Task: estimate the DFT (r2SCAN) result for the (11-20) surface of As2TeSe2 (R3m).
Answer: surface energy 0.27 J/m2

Task: estimate the DFT (r2SCAN) result for AuRu<sub>2</sub>Sc<sub>3</sub> (0001) (P-3m1).
Answer: surface energy 1.73 J/m2

Q: What does r2SCAN+rVV10 give for Sn<sub>3</sub>SrSe<sub>4</sub> (310) (Pm-3m)?
A: The surface energy is 0.41 J/m2.

Q: What does DFT (r2SCAN) give for A15 niobium-germanium (221) (Pm-3n)?
A: The surface energy is 2.07 J/m2.

Q: What does DFT (r2SCAN) give for InMg<sub>3</sub>N (310) (Pm-3m)?
A: The surface energy is 0.96 J/m2.

Task: estimate the DFT (r2SCAN) result for W<sub>4</sub>TiHf (100) (F-43m).
Answer: surface energy 3.32 J/m2

Q: What does DFT (r2SCAN) give for CsTe<sub>2</sub>O<sub>6</sub> (01-12) (R-3m)?
A: The surface energy is 0.67 J/m2.

Q: What does DFT (r2SCAN) give for the (301) surface of Sc2Ni2Zn (P4/mbm) (no spin)?
A: The surface energy is 1.48 J/m2.

Task: estimate the DFT (r2SCAN) result for yttrium dititanate (101) (P2<sub>1</sub>/c).
Answer: surface energy 1.11 J/m2

Q: What does DFT (r2SCAN) give for La<sub>2</sub>Ba<sub>2</sub>O<sub>5</sub> (10-1) (P2<sub>1</sub>/c)?
A: The surface energy is 0.90 J/m2.

Q: What does DFT (r2SCAN) give for the (20-1) surface of PbTi2O6 (C2/m)?
A: The surface energy is 0.94 J/m2.

Task: estimate the r2SCAN+U result for gadolinium chromium borate (10-11) (R32).
Answer: surface energy 1.12 J/m2